SrPd4Ag (F-43m) by r2SCAN meta-GGA -> absorption cross section per unit volume of a small sphere in water from 400 to 700 nm 23 μm²/μm³, absorption cross section per unit volume of a small sphere in water from 700 to 1350 nm 6.0 μm²/μm³
intermetallic Sc4RuPt2 (R-3m) by r2SCAN meta-GGA -> absorption cross section per unit volume of a small sphere in water from 400 to 700 nm 19 μm²/μm³, absorption cross section per unit volume of a small sphere in water from 700 to 1350 nm 4.4 μm²/μm³
intermetallic MgAu6Zn12 (R-3) by r2SCAN meta-GGA -> absorption cross section per unit volume of a small sphere in water from 400 to 700 nm 9.8 μm²/μm³, absorption cross section per unit volume of a small sphere in water from 700 to 1350 nm 2.8 μm²/μm³
intermetallic Nb3Ru3Ir2 (Pmmm) by r2SCAN meta-GGA -> absorption cross section per unit volume of a small sphere in water from 400 to 700 nm 7.5 μm²/μm³, absorption cross section per unit volume of a small sphere in water from 700 to 1350 nm 3.7 μm²/μm³